Calculated properties

At the PBE0-D3(BJ)//ωB97X-D3(BJ) level, the gas-phase dissociative ionization e⁻ + MoCpBr2 → MoBr2⁺ + Cp + 2 e⁻ (remark: not checked against measurements) shows a thermochemical onset at 0 K of 12.22 eV.
According to r2SCAN ΔSCF, an In atom (neighbours O at 2.12, 2.13, 2.15, 2.16 and 2.20 Å; nearest metal Zn at 3.05 Å; 2.19 Å from the defect) at an O vacancy (charge +2; the missing O was bonded to 1 In, 1 Ga and 2 Zn; nearest metals In at 2.2 Å, Zn at 2.6 Å, Zn at 2.8 Å, Ga at 2.9 Å and Zn at 3.0 Å) in amorphous 5:1:6 indium-gallium-zinc oxide (remark: not checked against measurements; a learned potential made the glass; the structure isn't a minimum in HSE06; without the cell's charged background, about 0.2 eV higher per unit of positive charge) has a core-electron binding energy shift ΔCEBE of In 3d from the In mean in the defect-free film of 0.52 eV.
At the r2SCAN-D4//ωB97X-D3(BJ) level, the gas-phase dissociative electron attachment e⁻ + VCp → V⁻ + Cp (remark: not checked against measurements) shows a thermochemical onset at 0 K of 3.10 eV.
At the PBE0-D3(BJ) level, the gas-phase reaction SbH2(SH) → SbH + H2S (remark: not checked against measurements) shows a ΔH_298K for the reaction of 134.4 kJ/mol and a reaction entropy change at 298 K, 1 bar of 125 J/(mol K).